DFT results

r2SCAN+rVV10 predicts that the orthorhombic ZrGe2(001)/monoclinic CaGa4O7(110) interface (remark: this method failed a lab check: work of separation) has a work of separation per unit area of 1.58 J/m².
r2SCAN+rVV10 predicts that the hexagonal Cr2AlC(0001)/orthorhombic YGe(010) interface, fit 3 has a work of separation per unit area of 3.65 J/m², a shortest interatomic distance across the interface of 2.37 Å and a contact potential difference Φ(Cr2AlC) − Φ(YGe) of 0.323 eV.
r2SCAN+rVV10 gives the cubic CoSi(100)/orthorhombic BaZnF4(010) interface (remark: this method failed a lab check: work of separation) a work of separation per unit area of 0.532 J/m².
r2SCAN+rVV10 gives Pm-3n Mo3Si(111) on R-3m Bi2Se3(0001) (remark: this method failed a lab check: work of separation) a work of separation per unit area of 2.27 J/m².
r2SCAN+rVV10 gives the hexagonal MoTe2(0001)/rhombohedral RbLuS2(10-11) interface, fit 2 a work of separation per unit area of 0.213 J/m², a shortest interatomic distance across the interface of 3.47 Å and an interface dipole potential of 0.867 eV.
r2SCAN+rVV10 predicts that Fm-3m ScAs(100) on Fm-3m Cu(100), fit 2 has a work of separation per unit area of 1.93 J/m², a shortest interatomic distance across the interface of 2.35 Å and a contact potential difference Φ(ScAs) − Φ(Cu) of -0.284 eV.
r2SCAN+rVV10 predicts that the monoclinic Al2O3(100)/tetragonal AlInP2(001) [zincblende (100)] interface has a work of separation per unit area of 0.509 J/m², a shortest interatomic distance across the interface of 2.38 Å and an interface dipole potential of -0.608 eV.
r2SCAN+rVV10 predicts that the fcc Al(100)/hexagonal Nb5N6(0001) interface, fit 4 has a work of separation per unit area of 1.93 J/m², a shortest interatomic distance across the interface of 2.72 Å and a contact potential difference Φ(Al) − Φ(Nb5N6) of 0.841 eV.
r2SCAN+rVV10 gives the orthorhombic Ru2Si(100)/chalcopyrite CaGeN2(110) interface, fit 2 (remark: this method failed a lab check: work of separation) a work of separation per unit area of 2.89 J/m².
r2SCAN+rVV10 gives the benitoite-type BaTiSi3O9(0001)/GaSe(0001) (P63/mmc) interface a work of separation per unit area of 0.263 J/m², a shortest interatomic distance across the interface of 3.02 Å and an interface dipole potential of -0.0698 eV.
r2SCAN+rVV10 predicts that the TiO2(101) (I41/amd)/orthorhombic MgTi2O5(001) interface has a work of separation per unit area of 1.33 J/m², a shortest interatomic distance across the interface of 1.96 Å and an interface dipole potential of 2.22 eV.
r2SCAN+rVV10 gives a Re(0001) coating on Sc2O3(110) (remark: this method failed a lab check: a work of adhesion's change between two substrates) an interface separation energy of 1.53 J/m², a work of adhesion (lesser of the work of separation and twice the metal surface energy) of 1.53 J/m² and a Young contact angle θ_Y of 121 deg.
r2SCAN+rVV10 predicts that the fcc Pt(110)/perovskite YScO3(001) interface, fit 2 (remark: this method failed a lab check: work of separation) has a work of separation per unit area of 1.96 J/m².
r2SCAN+rVV10 predicts that the hexagonal Ti5Si3(0001)/trigonal Ge2Sb2Te5(0001) interface (remark: this method failed a lab check: work of separation) has a work of separation per unit area of 2.07 J/m².
r2SCAN+rVV10 predicts that the orthorhombic Sb2Se3(100)/orthorhombic AlInN2(100) [wurtzite (11-20)] interface has a work of separation per unit area of 1.01 J/m², a shortest interatomic distance across the interface of 2.14 Å and an interface dipole potential of 0.160 eV.
r2SCAN+rVV10 predicts that the rhombohedral LiRhO2(0001)/tetragonal CuInS2(101) interface has a work of separation per unit area of 0.432 J/m², a shortest interatomic distance across the interface of 2.42 Å and an interface dipole potential of -2.14 eV.